First-principles data

Q: What does DFT (r2SCAN) give for monoclinic Nb2S5 (niobium sulfide) (C2/m, monoclinic)?
A: The theoretical band gap is 0.00 eV.